{"formula": "hydroxylated (-111) face of monoclinic-phase ZrO2 with bridge-bonded OH at an areal density of 4.5 nm⁻²", "case": "band of the symmetric C-H stretch of CH3 bonded to Si (3 modes per cell) at the reacting site after the step O-H* + SiMe3(NMe2) → O-SiMe3* + HNMe2, 1.3 nm² cell", "xc": "PBEsol", "remark": "such values missed their lab check in r2SCAN+rVV10; the product may have lower forms", "intensity-weighted band center in the harmonic approximation [1/cm]": 2938}
{"formula": "SiGe (F-43m) with Bi on 3.12% of the Ge sites (7.3×10²⁰ cm⁻³)", "case": "ordered alloy, periodic array of neutral dopants, at the undoped r2SCAN lattice, no spin-orbit coupling", "xc": "HSE06 on r2SCAN geometries", "remark": "not checked against measurements", "electron Fermi energy (EF − Ec) from the unperturbed host band structure at the same carrier concentration [eV]": 0.242, "DOS at the Fermi level in the rigid-band approximation (undoped host, same electron density) [per eV per cm³]": 4.8e+21}
{"formula": "pseudomorphic Zn on Pd(111)", "case": "2 monolayers", "xc": "r2SCAN+rVV10", "remark": "the program warned about an electronic state; the slab's magnetism may be an artefact", "Φ [eV]": 4.54, "minimum interatomic distance between the first monolayer and substrate Pd [Å]": 2.58, "q_Bader per atom (first layer) [e]": 0.22, "surface-layer spin moment per atom, magnitude, from Hirshfeld analysis [μB]": 0.00}
{"formula": "aqueous SiH(OH)2-GeH3 + HF2⁻ reaction (Si–Ge cleavage, SiGe cluster model)", "case": "3 further explicit waters, etchant at 1 mol/L, associative path", "xc": "ωB97M-V/SMD//B3LYP-D4", "remark": "this method missed its lab check", "Gibbs free energy of the product complex relative to the separated reactants at 25 °C [kJ/mol]": -95.9}